{"formula": "Y2S2Se", "sg": "Immm", "xc": "hybrid DFT (HSE06)", "remark": "doubtful", "hole mass (harmonic mean over directions) [m_e]": 0.652}
{"formula": "SnI3F", "sg": "Pnma", "case": "at 4.5 GPa", "xc": "B3PW91", "calculated band gap [eV]": 1.35}
{"formula": "VWTiHf2N5", "sg": "Imm2", "xc": "DFT-PBEsol", "density [g/cm³]": 11.62, "mean distance to the nearest neighbour [Å]": 2.119, "lattice constant a [Å]": 3.060, "lattice constant b [Å]": 4.318, "lattice constant c [Å]": 15.35, "mean distance from the V site to its 6 nearest neighbours [Å]": 2.110}
{"formula": "MnAl4", "sg": "I4/m", "xc": "hybrid DFT (HSE06)", "density of states within about 0.2 eV of the Fermi level [states/eV per atom]": 0.385, "spin polarisation near the Fermi level [%]": -26.97, "largest spin moment on one atom [μB]": 4.072}
{"formula": "C18H4F4N4O4", "sg": "P-1", "xc": "HSE06+D3", "density [g/cm³]": 1.802, "mean distance to the nearest neighbour [Å]": 1.270, "lattice constant a [Å]": 4.232, "lattice constant b [Å]": 6.091, "lattice constant c [Å]": 15.19, "mean distance from the O site to its 2 nearest neighbours [Å]": 1.368}
{"formula": "K2NbVS4", "sg": "P-6m2", "xc": "DFT (r2SCAN)", "remark": "without LO-TO splitting", "highest zone-center phonon frequency [cm⁻¹]": 420}
{"formula": "UPtSb", "sg": "P63/mmc", "xc": "DFT (r2SCAN)", "remark": "doubtful", "elastic constant C44 [GPa]": 51.05, "Poisson's ratio (Hill average)": 0.418}
{"formula": "AtIBr2", "sg": "Cmc21", "xc": "PET-MAD-S 1.6+D3(BJ) (machine-learned potential)", "remark": "doubtful: it relaxed to a cell whose proportions differ from the given one's by over 8%", "formation energy [eV per atom]": -0.38}
{"formula": "ScInSn", "sg": "Cmcm", "xc": "PET-MAD-S 1.6 (machine-learned potential)", "formation energy [eV per atom]": -0.48}
{"formula": "diplutonium trioxide (Pu2O3)", "sg": "P-3m1", "case": "+3.6% strain applied along the [11-20] axis", "xc": "DFT (r2SCAN)", "remark": "doubtful", "calculated band gap [eV]": 0.00}
{"formula": "Cd3Y3AgCuZn", "sg": "P-6", "xc": "hybrid DFT (HSE06)", "calculated band gap [eV]": 0.00}
{"formula": "GaBN2", "sg": "P3m1", "case": "-2% biaxial strain parallel to (0001)", "xc": "DFT-PBEsol", "mean electron effective mass [electron masses]": 0.40}
{"formula": "Re2SSe3", "sg": "P3m1", "xc": "r2SCAN+D3(BJ)", "volume [Å³ per atom]": 20.1}
{"formula": "VSn2Pt2S10", "sg": "P-3m1", "xc": "TASK", "net magnetic moment [μB per atom]": 0.07}
{"formula": "PbGe2Cl6", "sg": "C2/m", "case": "-2% strain applied along the [100] axis", "xc": "DFT (r2SCAN)", "hole mass (harmonic mean over directions) [m_e]": 2.439}
{"formula": "SnCdSSe", "sg": "P2/m", "case": "-2.4% biaxial strain parallel to (001)", "xc": "DFT (r2SCAN)", "energy relative to the unstrained cell [meV/atom]": 8.697, "mean in-plane stress, positive in tension [GPa]": -2.385}
{"formula": "Ti2ZrPd4Ge2Si2", "sg": "Immm", "xc": "PET-OMat-S (machine-learned potential)", "formation energy [eV per atom]": -0.75}
{"formula": "Tl2MgH4", "sg": "I4/mmm", "xc": "MACE-MPA-0 (machine-learned potential)", "lowest optical phonon at the zone centre (negative if imaginary) [cm⁻¹]": -118.8}
{"formula": "CaHfN2O8", "sg": "P-3", "xc": "hybrid DFT (HSE06)", "calculated smallest direct gap [eV]": 5.714, "hole mass (harmonic mean over directions) [m_e]": 1.654}
{"formula": "zirconium silicon telluride (ZrSiTe)", "case": "freestanding sheet, uniaxial Δa/a0 = +2%, with a the shortest lattice vector", "xc": "HSE03", "remark": "doubtful", "work function [eV]": 5.21}
{"formula": "Ta4Ir", "sg": "I4/m", "xc": "SevenNet-0 (machine-learned potential)", "formation energy [eV per atom]": -0.32}
{"formula": "dimagnesium diphosphate (Mg2P2O7)", "sg": "P21/c", "xc": "SCAN", "calculated band gap [eV]": 6.36}
{"formula": "Zn4SbP3Br4", "sg": "Cm", "case": "fixed Zn4SbP3I4 cell", "xc": "PBEsol0", "calculated smallest direct gap [eV]": 1.300}
{"formula": "Fe2Pd7", "sg": "Fmmm", "case": "AFM stacking of FM (110) layers", "xc": "DFT (r2SCAN)", "remark": "doubtful: it includes the strain energy of another functional's geometry", "energy relative to the ferromagnetic start [meV per Fe atom]": 81.71}
{"formula": "Ti3SnO8", "sg": "P2", "case": "+1.5% strain applied along the [100] axis", "xc": "r2SCANh", "calculated smallest direct gap [eV]": 3.867}
{"formula": "SrCa3MgIn3", "sg": "R-3m", "case": "R-3m-ordered, unlike-pair fraction 25%", "xc": "hybrid DFT (HSE06)", "calculated band gap [eV]": 0.00}
{"formula": "carbonyl sulphide (COS)", "sg": "R3m", "xc": "MACE-MPA-0+D3(BJ) (machine-learned potential)", "formation energy [eV per atom]": -0.66}
{"formula": "Mn2Al", "sg": "I4/mmm", "case": "-0.5% biaxial strain parallel to (110)", "xc": "DFT (r2SCAN)", "lattice constant a [Å]": 2.772, "lattice constant c [Å]": 8.757, "density [g/cm³]": 6.756, "mean distance to the nearest neighbour [Å]": 2.385, "shortest distance from Al to its first shell of neighbours [Å]": 2.494, "longest distance from Al to its first shell of neighbours [Å]": 2.826}
{"formula": "Ni5Si", "sg": "P-62m", "case": "+0.75% strain applied along the [11-20] axis", "xc": "DFT (r2SCAN)", "lattice constant a [Å]": 4.241, "lattice constant c [Å]": 3.993, "density [g/cm³]": 8.539, "mean distance to the nearest neighbour [Å]": 2.436, "shortest distance from Si to its first shell of neighbours [Å]": 2.438, "longest distance from Si to its first shell of neighbours [Å]": 2.464}
{"formula": "CrNi6Sn", "sg": "P4/mmm", "case": "+2% axial strain along [001] at fixed cross-section", "xc": "PBEsol+DMFT", "largest lasting moment of a d shell in the paramagnet [μB]": 2.291, "largest instantaneous moment of a d shell [μB]": 2.936}
{"formula": "V2Al", "sg": "Fmmm", "xc": "hybrid DFT (HSE06)", "longitudinal speed of sound in a polycrystal [km/s]": 7.347, "transverse speed of sound in a polycrystal [km/s]": 3.947, "elastic Debye temperature [K]": 548.8}
{"formula": "W5Mn3", "sg": "I4/mmm", "case": "fixed Fe5Mn3 cell", "xc": "DFT-PBEsol", "elastic constant C33 [GPa]": 1056, "elastic constant C44 [GPa]": 258.7, "Poisson's ratio (Hill average)": 0.368, "longitudinal speed of sound in a polycrystal [km/s]": 7.222, "transverse speed of sound in a polycrystal [km/s]": 3.300, "elastic Debye temperature [K]": 502.7}